Computed values

Q: What does ωB97M-V/SMD//B3LYP-D4 give for the aqueous cleavage of the Ge-Si bond of GeH2(SiH3)-SiH3 (a cluster model of SiGe) by HF with acetic acid (3 further explicit waters, etchant at 1 mol/L, its parts already together, direct path with no adduct) (remark: this method missed its lab check)?
A: The reactant complex (RC) electronic energy relative to infinitely separated reactants is -28.6 kJ mol⁻¹, the electronic energy of the transition state relative to the separated reactants (Ge-F forms, Ge-Si breaks and 4 H transfers) is 124.8 kJ/mol and the electronic energy ΔE of the product complex referenced to the free reactants is -36.9 kJ mol⁻¹.

Task: estimate the ωB97M-V/SMD//B3LYP-D4 result for the oxidation of the In–As bond in the InAs cluster model In(OH)2(H2O)-AsH2 by Br2 in aqueous solution (3 further explicit waters, etchant at 1 mol/L, multistep oxidation) (remark: this method missed its lab check; includes the metal's uptake of water; the metal may hold too few waters).
Answer: reactant complex (RC) electronic energy relative to infinitely separated reactants -66.3 kJ mol⁻¹, electronic energy of the intermediate relative to the separated reactants (with the bond whole and no new group other than water on the metal after the oxidant has split) -243.7 kJ/mol and electronic energy ΔE of the product complex referenced to the free reactants -341.5 kJ mol⁻¹

Q: What does ωB97M-V/SMD//B3LYP-D4 give for aqueous Si-O scission with F⁻ as the etching species (Si(OH)3-OSi(OH)3 cluster for SiO2) (1 further explicit water, etchant at 1 mol/L, associative path) (remark: this method missed its lab check; with so few waters the separated reactants lie too high, so the etchant seems too reactive)?
A: The reactant complex (RC) electronic energy relative to infinitely separated reactants is -98.9 kJ mol⁻¹, the electronic energy change from the separated reactants to the first transition state (forming the Si-F bond) is -73.7 kJ mol⁻¹, the electronic energy of INT (adduct) relative to infinitely separated reactants is -93.6 kJ mol⁻¹, the ΔE(TS2, Si–O cleavage) relative to separated reactants is -46.4 kJ mol⁻¹ and the electronic energy ΔE of the product complex referenced to the free reactants is -68.1 kJ mol⁻¹.

Task: estimate the ωB97M-V/SMD//B3LYP-D4 result for peracetic acid oxidation of the Ge–Ge bond of the Ge model cluster GeH2(GeH3)–GeH3 in water (3 further explicit waters, etchant at 1 mol/L, one-step oxidation) (remark: this method missed its lab check).
Answer: reactant complex (RC) electronic energy relative to infinitely separated reactants -33.4 kJ mol⁻¹ and electronic energy ΔE of the product complex referenced to the free reactants -393.7 kJ mol⁻¹